Relaxed structures from a DFT study of an adlayer of CHC on Al/Cu-terminated η2-CuAl(001) (axes b < c < a)

They can include metastable forms and reference structures, such as a clean host or a free molecule. Learned potentials proposed many of the starting structures, and made any amorphous part.

A slab (Al60C20Cu55H10), relaxed in rev-vdW-DF2 with the first 80 atoms held:
145
Lattice="11.861 0 0 -5.7262 10.3872 0 0 0 30" pbc="T T F"
Al 3.222 1.439 6
Cu 5.719 1.651 6.026
Al -0.295 3.516 6
Cu 2.202 3.728 6.026
Al 8.048 5.594 6
Cu -1.315 5.806 6.026
Al 4.531 7.671 6
Cu 7.028 7.883 6.026
Al 1.013 9.749 6
Cu 3.511 9.961 6.026
Al 8.217 1.863 6.053
Al 4.699 3.94 6.053
Al 1.182 6.018 6.053
Al -2.335 8.095 6.053
Al 6.008 10.173 6.053
Cu 1.074 1.818 7.314
Cu 9.417 3.895 7.314
Cu 5.9 5.973 7.314
Cu 2.382 8.05 7.314
Cu -1.135 10.128 7.314
Cu 10.333 1.429 7.399
Cu 6.815 3.507 7.399
Cu 3.298 5.584 7.399
Cu -0.219 7.662 7.399
Cu -3.737 9.739 7.399
Al 5.745 1.694 8.638
Al 2.228 3.772 8.638
Al -1.29 5.849 8.638
Al 7.054 7.926 8.638
Al 3.536 10.004 8.638
Al 2.954 0.985 8.86
Al -0.563 3.063 8.86
Al 7.78 5.14 8.86
Al 4.263 7.217 8.86
Al 0.745 9.295 8.86
Al 0.163 0.276 9.083
Al 8.507 2.353 9.083
Al 4.989 4.431 9.083
Al 1.472 6.508 9.083
Al -2.046 8.586 9.083
Cu 7.436 0.541 10.321
Cu 3.919 2.618 10.321
Cu 0.401 4.696 10.321
Cu -3.116 6.773 10.321
Cu 5.227 8.851 10.321
Cu 4.834 0.152 10.406
Cu 1.317 2.229 10.406
Cu -2.201 4.307 10.406
Cu 6.143 6.384 10.406
Cu 2.625 8.462 10.406
Al 9.552 0.107 11.668
Cu 0.189 0.319 11.694
Al 2.686 0.531 11.72
Al 6.035 2.185 11.668
Cu 8.532 2.397 11.694
Al -0.832 2.608 11.72
Al 2.517 4.262 11.668
Cu 5.015 4.474 11.694
Al 7.512 4.686 11.72
Al -1 6.34 11.668
Cu 1.497 6.551 11.694
Al 3.995 6.763 11.72
Al -4.518 8.417 11.668
Cu -2.02 8.629 11.694
Al 0.477 8.841 11.72
Cu 7.404 0.486 12.982
Cu 3.886 2.564 12.982
Cu 0.369 4.641 12.982
Cu -3.148 6.718 12.982
Cu 5.195 8.796 12.982
Cu 4.802 0.097 13.067
Cu 1.284 2.175 13.067
Cu -2.233 4.252 13.067
Cu 6.111 6.33 13.067
Cu 2.593 8.407 13.067
Al 0.214 0.362 14.305
Al 8.557 2.44 14.305
Al 5.04 4.517 14.305
Al 1.523 6.595 14.305
Al -1.995 8.672 14.305
Al 5.816 1.726 14.54
Al -1.243 5.931 14.458
Al 3.516 10.066 14.503
Al 2.981 1.012 14.706
Al -0.533 3.097 14.732
Al 2.234 3.76 14.66
Al 7.805 5.112 14.662
Al 4.218 7.249 14.684
Al 6.966 7.81 14.732
Al 0.785 9.314 14.764
Cu 10.165 1.363 15.934
Cu 5.338 9.278 15.902
Cu -3.835 9.615 15.934
Cu 4.173 2.964 16.022
Cu 6.844 3.308 16.025
Cu 0.558 5.038 16.049
Cu -2.89 7.133 16.032
Cu -0.317 7.508 15.97
Cu 3.225 5.501 16.076
Cu 7.711 0.791 16.166
Cu 5.453 7.042 16.833
Cu 7.501 5.587 17.113
Cu 2.787 1.232 17.254
Cu -0.558 3.1 17.251
Al -1.732 5.356 17.314
Al -1.66 9.105 17.33
Cu 0.785 9.332 17.384
Al 0.022 0.566 17.521
Al 5.668 1.24 17.47
Al 9.001 2.503 17.785
C 7.511 3.712 17.922
Al 4.961 4.514 17.922
C 4.955 9.164 17.914
C -3.438 9.649 17.984
C 4.33 2.523 18.08
C 2.157 5.534 18.064
Al 0.759 6.901 18.082
Al 3.152 9.959 18.076
Al 1.669 3.64 18.243
C 3.519 5.833 18.209
Al -4.241 7.771 18.42
H 3.752 6.859 18.527
C 5.672 8.229 18.623
C 1.57 0.248 18.684
C 6.735 4.477 18.759
C 3.171 2.531 18.873
C -1.051 6.176 18.998
C 1.644 8.621 19.017
C -0.15 3.123 19.112
C 8.93 1.012 19.453
H 5.232 7.758 19.527
H 1.736 0.466 19.748
H 3.178 1.957 19.813
H 7.039 4.77 19.775
C -0.533 6.669 20.01
C 2.307 8.639 20.07
C 8.938 2.025 20.157
C 0.279 3.216 20.269
C -3.785 7.251 20.252
H 8.943 2.886 20.802
H -0.216 7.104 20.939
H 2.874 8.637 20.983
H 0.582 3.267 21.298
C -3.671 6.96 21.434
H -3.559 6.711 22.471

A slab (Al60C20Cu55H10), relaxed in rev-vdW-DF2 with the first 80 atoms held:
145
Lattice="11.861 0 0 -5.7262 10.3872 0 0 0 30" pbc="T T F"
Al 3.222 1.439 6
Cu 5.719 1.651 6.026
Al -0.295 3.516 6
Cu 2.202 3.728 6.026
Al 8.048 5.594 6
Cu -1.315 5.806 6.026
Al 4.531 7.671 6
Cu 7.028 7.883 6.026
Al 1.013 9.749 6
Cu 3.511 9.961 6.026
Al 8.217 1.863 6.053
Al 4.699 3.94 6.053
Al 1.182 6.018 6.053
Al -2.335 8.095 6.053
Al 6.008 10.173 6.053
Cu 1.074 1.818 7.314
Cu 9.417 3.895 7.314
Cu 5.9 5.973 7.314
Cu 2.382 8.05 7.314
Cu -1.135 10.128 7.314
Cu 10.333 1.429 7.399
Cu 6.815 3.507 7.399
Cu 3.298 5.584 7.399
Cu -0.219 7.662 7.399
Cu -3.737 9.739 7.399
Al 5.745 1.694 8.638
Al 2.228 3.772 8.638
Al -1.29 5.849 8.638
Al 7.054 7.926 8.638
Al 3.536 10.004 8.638
Al 2.954 0.985 8.86
Al -0.563 3.063 8.86
Al 7.78 5.14 8.86
Al 4.263 7.217 8.86
Al 0.745 9.295 8.86
Al 0.163 0.276 9.083
Al 8.507 2.353 9.083
Al 4.989 4.431 9.083
Al 1.472 6.508 9.083
Al -2.046 8.586 9.083
Cu 7.436 0.541 10.321
Cu 3.919 2.618 10.321
Cu 0.401 4.696 10.321
Cu -3.116 6.773 10.321
Cu 5.227 8.851 10.321
Cu 4.834 0.152 10.406
Cu 1.317 2.229 10.406
Cu -2.201 4.307 10.406
Cu 6.143 6.384 10.406
Cu 2.625 8.462 10.406
Al 9.552 0.107 11.668
Cu 0.189 0.319 11.694
Al 2.686 0.531 11.72
Al 6.035 2.185 11.668
Cu 8.532 2.397 11.694
Al -0.832 2.608 11.72
Al 2.517 4.262 11.668
Cu 5.015 4.474 11.694
Al 7.512 4.686 11.72
Al -1 6.34 11.668
Cu 1.497 6.551 11.694
Al 3.995 6.763 11.72
Al -4.518 8.417 11.668
Cu -2.02 8.629 11.694
Al 0.477 8.841 11.72
Cu 7.404 0.486 12.982
Cu 3.886 2.564 12.982
Cu 0.369 4.641 12.982
Cu -3.148 6.718 12.982
Cu 5.195 8.796 12.982
Cu 4.802 0.097 13.067
Cu 1.284 2.175 13.067
Cu -2.233 4.252 13.067
Cu 6.111 6.33 13.067
Cu 2.593 8.407 13.067
Al 0.214 0.362 14.305
Al 8.557 2.44 14.305
Al 5.04 4.517 14.305
Al 1.523 6.595 14.305
Al -1.995 8.672 14.305
Al 5.805 1.737 14.533
Al -1.25 5.933 14.462
Al 3.526 10.052 14.503
Al 2.981 1.011 14.711
Al -0.537 3.092 14.725
Al 2.237 3.757 14.654
Al 7.804 5.124 14.686
Al 4.228 7.244 14.693
Al 6.989 7.837 14.695
Al 0.776 9.313 14.751
Cu 10.154 1.364 15.929
Cu 5.348 9.263 15.903
Cu -3.834 9.614 15.942
Cu 4.17 2.962 16.031
Cu 6.846 3.307 16.031
Cu 0.553 5.034 16.025
Cu -0.314 7.512 15.966
Cu 7.693 0.806 16.096
Cu 3.225 5.49 16.077
Cu -2.896 7.131 16.061
Cu 5.544 7.016 16.814
Cu -0.555 3.103 17.241
Cu 7.565 5.537 17.176
Cu 2.789 1.228 17.261
Al -1.679 5.38 17.342
Al -1.658 9.11 17.34
Cu 0.785 9.351 17.37
Al 0.031 0.578 17.506
Al 5.706 1.277 17.483
Al 9.039 2.46 17.853
C 7.501 3.628 17.944
Al 4.979 4.512 17.933
C 4.967 9.188 17.915
Al 3.169 10.012 17.938
C -3.438 9.644 17.999
C 4.33 2.521 18.086
C 2.164 5.5 18.066
Al 0.794 6.894 18.068
C 3.525 5.821 18.2
Al 1.669 3.616 18.279
Al -4.251 7.766 18.441
H 3.751 6.859 18.476
C 5.651 8.233 18.62
C 1.563 0.246 18.688
C 6.747 4.411 18.787
C 3.179 2.509 18.891
C 1.695 8.669 18.949
C -0.973 6.234 19.021
C -0.178 3.133 19.107
C 9.015 1.198 19.428
H 5.194 7.764 19.515
H 1.716 0.464 19.754
H 3.202 1.921 19.822
H 7.052 4.673 19.811
C -0.732 6.76 20.113
C 2.064 8.256 20.063
C 0.251 3.233 20.265
C -3.833 7.276 20.289
C 9.032 0.78 20.587
H 2.448 7.879 20.993
H -0.584 7.255 21.053
H 0.521 3.296 21.302
C -3.747 6.98 21.473
H 9.057 0.403 21.591
H -3.662 6.714 22.508

A slab (Al60C20Cu55H10), relaxed in rev-vdW-DF2 with the first 80 atoms held:
145
Lattice="11.861 0 0 -5.7262 10.3872 0 0 0 30" pbc="T T F"
Al 3.222 1.439 6
Cu 5.719 1.651 6.026
Al -0.295 3.516 6
Cu 2.202 3.728 6.026
Al 8.048 5.594 6
Cu -1.315 5.806 6.026
Al 4.531 7.671 6
Cu 7.028 7.883 6.026
Al 1.013 9.749 6
Cu 3.511 9.961 6.026
Al 8.217 1.863 6.053
Al 4.699 3.94 6.053
Al 1.182 6.018 6.053
Al -2.335 8.095 6.053
Al 6.008 10.173 6.053
Cu 1.074 1.818 7.314
Cu 9.417 3.895 7.314
Cu 5.9 5.973 7.314
Cu 2.382 8.05 7.314
Cu -1.135 10.128 7.314
Cu 10.333 1.429 7.399
Cu 6.815 3.507 7.399
Cu 3.298 5.584 7.399
Cu -0.219 7.662 7.399
Cu -3.737 9.739 7.399
Al 5.745 1.694 8.638
Al 2.228 3.772 8.638
Al -1.29 5.849 8.638
Al 7.054 7.926 8.638
Al 3.536 10.004 8.638
Al 2.954 0.985 8.86
Al -0.563 3.063 8.86
Al 7.78 5.14 8.86
Al 4.263 7.217 8.86
Al 0.745 9.295 8.86
Al 0.163 0.276 9.083
Al 8.507 2.353 9.083
Al 4.989 4.431 9.083
Al 1.472 6.508 9.083
Al -2.046 8.586 9.083
Cu 7.436 0.541 10.321
Cu 3.919 2.618 10.321
Cu 0.401 4.696 10.321
Cu -3.116 6.773 10.321
Cu 5.227 8.851 10.321
Cu 4.834 0.152 10.406
Cu 1.317 2.229 10.406
Cu -2.201 4.307 10.406
Cu 6.143 6.384 10.406
Cu 2.625 8.462 10.406
Al 9.552 0.107 11.668
Cu 0.189 0.319 11.694
Al 2.686 0.531 11.72
Al 6.035 2.185 11.668
Cu 8.532 2.397 11.694
Al -0.832 2.608 11.72
Al 2.517 4.262 11.668
Cu 5.015 4.474 11.694
Al 7.512 4.686 11.72
Al -1 6.34 11.668
Cu 1.497 6.551 11.694
Al 3.995 6.763 11.72
Al -4.518 8.417 11.668
Cu -2.02 8.629 11.694
Al 0.477 8.841 11.72
Cu 7.404 0.486 12.982
Cu 3.886 2.564 12.982
Cu 0.369 4.641 12.982
Cu -3.148 6.718 12.982
Cu 5.195 8.796 12.982
Cu 4.802 0.097 13.067
Cu 1.284 2.175 13.067
Cu -2.233 4.252 13.067
Cu 6.111 6.33 13.067
Cu 2.593 8.407 13.067
Al 0.214 0.362 14.305
Al 8.557 2.44 14.305
Al 5.04 4.517 14.305
Al 1.523 6.595 14.305
Al -1.995 8.672 14.305
Al 5.793 1.704 14.538
Al -1.222 5.912 14.466
Al 3.557 10.073 14.512
Al 4.197 7.26 14.631
Al 6.99 7.903 14.639
Al 2.982 1.025 14.693
Al 2.23 3.763 14.66
Al 7.79 5.133 14.716
Al -0.543 3.082 14.765
Al 0.778 9.302 14.756
Cu -2.878 7.055 15.931
Cu -3.782 9.624 15.899
Cu 10.182 1.324 16.026
Cu 4.171 2.927 16.011
Cu 6.748 3.35 15.967
Cu 3.225 5.515 16.045
Cu -0.324 7.522 16.005
Cu 5.414 9.326 15.993
Cu 7.679 0.83 16.101
Cu 0.566 5.037 16.088
Cu 5.516 6.834 16.608
Cu 2.768 1.286 17.244
Cu -0.661 3.177 17.304
Cu 7.647 5.346 17.275
Al 8.719 2.935 17.427
Al -1.673 5.464 17.392
Al -1.572 9.241 17.36
Cu 0.849 9.37 17.382
Al -4.231 7.907 17.744
C 4.953 8.614 17.762
Al 3.345 9.805 17.795
Al 6.025 1.356 17.885
Al 5.062 4.513 17.894
Al -0.24 0.768 17.965
C 4.433 2.527 18.027
C 2.172 5.505 18.047
C -3.391 9.71 17.98
Al 0.826 6.933 18.093
Al 1.719 3.609 18.199
C 3.537 5.799 18.156
H 3.769 6.82 18.474
C 5.814 7.885 18.515
C 1.554 0.304 18.648
C 3.274 2.556 18.828
C 1.693 8.678 19.001
C 7.84 2.217 19.071
C -0.104 3.127 19.119
C 6.542 4.915 19.134
C -1.014 6.292 19.095
C 9.97 0.298 19.367
H 5.542 7.37 19.45
C 7.633 5.355 19.548
H 1.825 0.59 19.678
H 3.282 1.991 19.779
C 7.041 1.699 19.87
C 2.173 8.514 20.135
C 0.459 3.317 20.211
H 8.463 5.61 20.184
C -0.547 6.712 20.16
C 10.517 0.578 20.433
H 6.545 1.31 20.743
H -0.188 7.11 21.09
H 2.688 8.378 21.067
H 0.844 3.469 21.203
H 10.997 0.877 21.344

A slab (Al60C24Cu55H12), relaxed in rev-vdW-DF2 with the first 80 atoms held:
151
Lattice="11.861 0 0 -5.7262 10.3872 0 0 0 30" pbc="T T F"
Al 3.222 1.439 6
Cu 5.719 1.651 6.026
Al -0.295 3.516 6
Cu 2.202 3.728 6.026
Al 8.048 5.594 6
Cu -1.315 5.806 6.026
Al 4.531 7.671 6
Cu 7.028 7.883 6.026
Al 1.013 9.749 6
Cu 3.511 9.961 6.026
Al 8.217 1.863 6.053
Al 4.699 3.94 6.053
Al 1.182 6.018 6.053
Al -2.335 8.095 6.053
Al 6.008 10.173 6.053
Cu 1.074 1.818 7.314
Cu 9.417 3.895 7.314
Cu 5.9 5.973 7.314
Cu 2.382 8.05 7.314
Cu -1.135 10.128 7.314
Cu 10.333 1.429 7.399
Cu 6.815 3.507 7.399
Cu 3.298 5.584 7.399
Cu -0.219 7.662 7.399
Cu -3.737 9.739 7.399
Al 5.745 1.694 8.638
Al 2.228 3.772 8.638
Al -1.29 5.849 8.638
Al 7.054 7.926 8.638
Al 3.536 10.004 8.638
Al 2.954 0.985 8.86
Al -0.563 3.063 8.86
Al 7.78 5.14 8.86
Al 4.263 7.217 8.86
Al 0.745 9.295 8.86
Al 0.163 0.276 9.083
Al 8.507 2.353 9.083
Al 4.989 4.431 9.083
Al 1.472 6.508 9.083
Al -2.046 8.586 9.083
Cu 7.436 0.541 10.321
Cu 3.919 2.618 10.321
Cu 0.401 4.696 10.321
Cu -3.116 6.773 10.321
Cu 5.227 8.851 10.321
Cu 4.834 0.152 10.406
Cu 1.317 2.229 10.406
Cu -2.201 4.307 10.406
Cu 6.143 6.384 10.406
Cu 2.625 8.462 10.406
Al 9.552 0.107 11.668
Cu 0.189 0.319 11.694
Al 2.686 0.531 11.72
Al 6.035 2.185 11.668
Cu 8.532 2.397 11.694
Al -0.832 2.608 11.72
Al 2.517 4.262 11.668
Cu 5.015 4.474 11.694
Al 7.512 4.686 11.72
Al -1 6.34 11.668
Cu 1.497 6.551 11.694
Al 3.995 6.763 11.72
Al -4.518 8.417 11.668
Cu -2.02 8.629 11.694
Al 0.477 8.841 11.72
Cu 7.404 0.486 12.982
Cu 3.886 2.564 12.982
Cu 0.369 4.641 12.982
Cu -3.148 6.718 12.982
Cu 5.195 8.796 12.982
Cu 4.802 0.097 13.067
Cu 1.284 2.175 13.067
Cu -2.233 4.252 13.067
Cu 6.111 6.33 13.067
Cu 2.593 8.407 13.067
Al 0.214 0.362 14.305
Al 8.557 2.44 14.305
Al 5.04 4.517 14.305
Al 1.523 6.595 14.305
Al -1.995 8.672 14.305
Al -1.253 5.906 14.513
Al 3.495 10.113 14.515
Al 5.822 1.686 14.578
Al 7.841 5.074 14.592
Al 4.178 7.237 14.631
Al 2.977 1.006 14.671
Al 2.216 3.74 14.678
Al -0.56 3.064 14.764
Al 0.782 9.347 14.803
Al 6.935 7.658 14.892
Cu -3.855 9.604 15.833
Cu 5.346 9.305 15.87
Cu 4.17 2.9 15.996
Cu 6.895 3.306 16.013
Cu -2.775 7.159 16.01
Cu -0.26 7.54 16.017
Cu 10.109 1.357 16.071
Cu 0.508 5.034 16.054
Cu 3.225 5.475 16.059
Cu 7.65 0.794 16.267
Cu 5.245 6.986 16.794
Cu 7.4 5.812 16.89
Cu 2.747 1.24 17.192
Cu -0.578 3.082 17.297
Al -1.833 5.37 17.448
Al -1.697 8.979 17.407
Cu 0.828 9.294 17.531
C 4.947 8.842 17.734
Al 8.751 2.603 17.825
Al 5.131 4.404 17.82
C -3.475 9.694 17.8
Al -0.283 0.522 17.924
C 7.063 4.134 17.863
C 4.452 2.464 18.019
Al 0.925 6.753 18.046
Al 3.252 9.816 17.972
Al 6.11 1.402 18.142
C 2.319 5.366 18.061
Al 1.78 3.495 18.216
C 3.677 5.7 18.209
C 8.314 4.558 18.384
Al -4.163 7.868 18.37
C 1.535 0.222 18.605
H 3.87 6.703 18.603
C 5.745 8.086 18.564
C 3.314 2.419 18.833
C -0.949 6.193 19.035
C 1.924 8.363 19.003
C -0.467 10.027 18.967
C -0.085 3.182 19.124
H 8.378 4.89 19.434
C 9.912 0.358 19.493
C 7.75 1.959 19.462
H 5.339 7.699 19.521
H 1.851 0.421 19.645
H 3.35 1.799 19.75
C -0.333 6.584 20.033
C -1.121 9.779 19.992
C 2.5 8.4 20.102
C 0.51 3.317 20.206
C -3.641 7.459 20.223
C 10.656 0.599 20.445
C 6.993 1.703 20.405
H -1.766 9.468 20.797
H 0.114 6.957 20.935
H 3.044 8.456 21.026
H 0.913 3.445 21.194
H 11.295 0.851 21.269
H 6.384 1.464 21.255
C -3.498 7.235 21.418
H -3.364 7.013 22.459

A slab (Al60C24Cu55H12), relaxed in rev-vdW-DF2 with the first 80 atoms held:
151
Lattice="11.861 0 0 -5.7262 10.3872 0 0 0 30" pbc="T T F"
Al 3.222 1.439 6
Cu 5.719 1.651 6.026
Al -0.295 3.516 6
Cu 2.202 3.728 6.026
Al 8.048 5.594 6
Cu -1.315 5.806 6.026
Al 4.531 7.671 6
Cu 7.028 7.883 6.026
Al 1.013 9.749 6
Cu 3.511 9.961 6.026
Al 8.217 1.863 6.053
Al 4.699 3.94 6.053
Al 1.182 6.018 6.053
Al -2.335 8.095 6.053
Al 6.008 10.173 6.053
Cu 1.074 1.818 7.314
Cu 9.417 3.895 7.314
Cu 5.9 5.973 7.314
Cu 2.382 8.05 7.314
Cu -1.135 10.128 7.314
Cu 10.333 1.429 7.399
Cu 6.815 3.507 7.399
Cu 3.298 5.584 7.399
Cu -0.219 7.662 7.399
Cu -3.737 9.739 7.399
Al 5.745 1.694 8.638
Al 2.228 3.772 8.638
Al -1.29 5.849 8.638
Al 7.054 7.926 8.638
Al 3.536 10.004 8.638
Al 2.954 0.985 8.86
Al -0.563 3.063 8.86
Al 7.78 5.14 8.86
Al 4.263 7.217 8.86
Al 0.745 9.295 8.86
Al 0.163 0.276 9.083
Al 8.507 2.353 9.083
Al 4.989 4.431 9.083
Al 1.472 6.508 9.083
Al -2.046 8.586 9.083
Cu 7.436 0.541 10.321
Cu 3.919 2.618 10.321
Cu 0.401 4.696 10.321
Cu -3.116 6.773 10.321
Cu 5.227 8.851 10.321
Cu 4.834 0.152 10.406
Cu 1.317 2.229 10.406
Cu -2.201 4.307 10.406
Cu 6.143 6.384 10.406
Cu 2.625 8.462 10.406
Al 9.552 0.107 11.668
Cu 0.189 0.319 11.694
Al 2.686 0.531 11.72
Al 6.035 2.185 11.668
Cu 8.532 2.397 11.694
Al -0.832 2.608 11.72
Al 2.517 4.262 11.668
Cu 5.015 4.474 11.694
Al 7.512 4.686 11.72
Al -1 6.34 11.668
Cu 1.497 6.551 11.694
Al 3.995 6.763 11.72
Al -4.518 8.417 11.668
Cu -2.02 8.629 11.694
Al 0.477 8.841 11.72
Cu 7.404 0.486 12.982
Cu 3.886 2.564 12.982
Cu 0.369 4.641 12.982
Cu -3.148 6.718 12.982
Cu 5.195 8.796 12.982
Cu 4.802 0.097 13.067
Cu 1.284 2.175 13.067
Cu -2.233 4.252 13.067
Cu 6.111 6.33 13.067
Cu 2.593 8.407 13.067
Al 0.214 0.362 14.305
Al 8.557 2.44 14.305
Al 5.04 4.517 14.305
Al 1.523 6.595 14.305
Al -1.995 8.672 14.305
Al -1.238 5.896 14.511
Al 3.467 10.104 14.522
Al 5.843 1.689 14.599
Al 7.825 5.072 14.57
Al 4.167 7.229 14.613
Al 2.997 1.012 14.686
Al 2.221 3.725 14.7
Al -0.557 3.069 14.779
Al 0.778 9.34 14.806
Al 6.9 7.661 14.899
Cu -3.863 9.606 15.825
Cu 5.336 9.322 15.865
Cu 10.125 1.328 16.038
Cu 4.227 2.931 16.035
Cu 6.956 3.309 16.042
Cu -2.812 7.13 15.988
Cu -0.297 7.536 16.011
Cu 0.513 5.022 16.088
Cu 3.199 5.492 16.051
Cu 7.624 0.751 16.303
Cu 7.242 5.844 16.805
Cu 5.134 7.047 16.809
Cu 2.776 1.248 17.209
Cu -0.611 3.048 17.317
Al -2.034 5.212 17.368
Al -1.743 8.943 17.417
Cu 0.768 9.242 17.547
C 7.891 4.219 17.728
C 4.867 8.882 17.734
Al 8.801 2.473 17.807
C -3.502 9.703 17.79
Al 5.029 4.478 17.919
Al 11.525 0.494 17.959
C 4.473 2.48 18.046
C 2.176 5.37 18.031
Al 0.763 6.732 18.092
Al 3.155 9.788 18.05
Al 6.083 1.337 18.173
Al 1.746 3.478 18.25
C 3.532 5.733 18.183
Al -4.25 7.863 18.339
C 1.506 0.223 18.601
C 6.874 4.764 18.551
H 3.705 6.744 18.575
C 5.672 8.147 18.579
C 3.32 2.443 18.852
C -1.181 6.081 18.956
C -0.505 10.04 19.04
C -0.11 3.146 19.138
C 1.815 8.313 19.061
C 7.758 2 19.462
H 7.131 5.275 19.494
H 5.257 7.767 19.537
C 9.839 0.338 19.555
H 1.838 0.434 19.633
H 3.346 1.81 19.761
C -0.521 6.466 19.935
C -1.206 9.699 20.004
C 2.412 8.381 20.147
C 0.478 3.296 20.224
C -3.724 7.472 20.2
C 6.909 1.81 20.341
C 10.631 0.575 20.47
H -1.883 9.301 20.743
H -0.113 6.811 20.867
H 2.961 8.457 21.067
H 6.236 1.655 21.164
H 0.85 3.442 21.222
H 11.304 0.819 21.268
C -3.59 7.282 21.402
H -3.464 7.082 22.448

A slab (Al60C24Cu55H12), relaxed in rev-vdW-DF2 with the first 80 atoms held:
151
Lattice="11.861 0 0 -5.7262 10.3872 0 0 0 30" pbc="T T F"
Al 3.222 1.439 6
Cu 5.719 1.651 6.026
Al -0.295 3.516 6
Cu 2.202 3.728 6.026
Al 8.048 5.594 6
Cu -1.315 5.806 6.026
Al 4.531 7.671 6
Cu 7.028 7.883 6.026
Al 1.013 9.749 6
Cu 3.511 9.961 6.026
Al 8.217 1.863 6.053
Al 4.699 3.94 6.053
Al 1.182 6.018 6.053
Al -2.335 8.095 6.053
Al 6.008 10.173 6.053
Cu 1.074 1.818 7.314
Cu 9.417 3.895 7.314
Cu 5.9 5.973 7.314
Cu 2.382 8.05 7.314
Cu -1.135 10.128 7.314
Cu 10.333 1.429 7.399
Cu 6.815 3.507 7.399
Cu 3.298 5.584 7.399
Cu -0.219 7.662 7.399
Cu -3.737 9.739 7.399
Al 5.745 1.694 8.638
Al 2.228 3.772 8.638
Al -1.29 5.849 8.638
Al 7.054 7.926 8.638
Al 3.536 10.004 8.638
Al 2.954 0.985 8.86
Al -0.563 3.063 8.86
Al 7.78 5.14 8.86
Al 4.263 7.217 8.86
Al 0.745 9.295 8.86
Al 0.163 0.276 9.083
Al 8.507 2.353 9.083
Al 4.989 4.431 9.083
Al 1.472 6.508 9.083
Al -2.046 8.586 9.083
Cu 7.436 0.541 10.321
Cu 3.919 2.618 10.321
Cu 0.401 4.696 10.321
Cu -3.116 6.773 10.321
Cu 5.227 8.851 10.321
Cu 4.834 0.152 10.406
Cu 1.317 2.229 10.406
Cu -2.201 4.307 10.406
Cu 6.143 6.384 10.406
Cu 2.625 8.462 10.406
Al 9.552 0.107 11.668
Cu 0.189 0.319 11.694
Al 2.686 0.531 11.72
Al 6.035 2.185 11.668
Cu 8.532 2.397 11.694
Al -0.832 2.608 11.72
Al 2.517 4.262 11.668
Cu 5.015 4.474 11.694
Al 7.512 4.686 11.72
Al -1 6.34 11.668
Cu 1.497 6.551 11.694
Al 3.995 6.763 11.72
Al -4.518 8.417 11.668
Cu -2.02 8.629 11.694
Al 0.477 8.841 11.72
Cu 7.404 0.486 12.982
Cu 3.886 2.564 12.982
Cu 0.369 4.641 12.982
Cu -3.148 6.718 12.982
Cu 5.195 8.796 12.982
Cu 4.802 0.097 13.067
Cu 1.284 2.175 13.067
Cu -2.233 4.252 13.067
Cu 6.111 6.33 13.067
Cu 2.593 8.407 13.067
Al 0.214 0.362 14.305
Al 8.557 2.44 14.305
Al 5.04 4.517 14.305
Al 1.523 6.595 14.305
Al -1.995 8.672 14.305
Al -1.221 5.931 14.485
Al 3.488 10.095 14.514
Al 5.836 1.653 14.611
Al 2.243 3.761 14.634
Al 2.982 1.007 14.694
Al -0.527 3.101 14.729
Al 7.788 5.118 14.667
Al 4.225 7.255 14.656
Al 6.988 7.854 14.659
Al 0.788 9.335 14.785
Cu 10.171 1.367 15.934
Cu 5.3 9.246 15.885
Cu -3.838 9.612 15.903
Cu 4.178 2.917 15.988
Cu 6.867 3.292 16.015
Cu 3.241 5.51 16.008
Cu -2.918 7.055 16.015
Cu -0.282 7.534 16.025
Cu 0.615 5.049 16.075
Cu 7.701 0.842 16.308
Cu 5.559 6.971 16.742
Cu 2.749 1.206 17.236
Cu -0.519 3.109 17.229
Cu 7.557 5.455 17.165
Cu 0.579 9.578 17.331
Al -1.653 5.39 17.354
Al -1.827 8.8 17.476
Al -0.042 0.505 17.561
Al 4.981 4.531 17.841
Al 9.114 2.48 17.871
C 4.916 9.085 17.878
C -3.604 9.575 17.892
C 4.383 2.52 17.967
C 7.493 3.527 17.959
C 2.148 5.522 17.962
C 3.514 5.82 18.107
Al 1.708 3.631 18.18
Al 0.89 7.02 18.167
Al 3.092 9.848 18.16
H 3.75 6.84 18.431
Al 7.564 7.672 18.434
Al 6.102 1.645 18.473
C 5.622 8.141 18.579
C 1.559 0.219 18.657
C 3.223 2.518 18.754
C 6.712 4.36 18.762
C -0.653 9.93 18.807
C -0.947 6.247 19.017
C -0.089 3.16 19.082
C 1.918 8.278 19.361
C 9.235 0.908 19.463
H 5.166 7.648 19.461
H 1.791 0.393 19.719
H 3.255 2.005 19.733
H 6.985 4.618 19.796
C -1.086 9.956 19.967
C -0.521 6.684 20.093
C 9.38 1.892 20.194
C 0.436 3.319 20.195
C -3.815 7.255 20.284
C 2.488 8.77 20.341
C 6.34 1.824 20.418
H 9.477 2.72 20.871
H -0.226 7.08 21.047
H -1.501 9.992 20.957
H 0.795 3.428 21.202
H 2.965 9.208 21.198
C -3.648 7.021 21.473
C 6.328 2.022 21.625
H -3.503 6.807 22.513
H 6.329 2.198 22.683
